Q: What does ωB97X-D3(BJ) give for the post-reaction complex for the gas-phase ligand metathesis W(CH3)6 + AlCl3 → W(CH3)5Cl + Al(CH3)Cl2 (singlet spin state)?
A: The W-C distance (bond that the reaction breaks) is 4.91 Å, the W-C Mayer bond order (bond that the reaction breaks) is 0.00, the Al-Cl distance (bond that the reaction breaks) is 2.23 Å, the Al-Cl Mayer bond order (bond that the reaction breaks) is 0.75, the W-Cl distance (bond that the reaction forms) is 2.68 Å and the W-Cl Mayer bond order (bond that the reaction forms) is 0.47.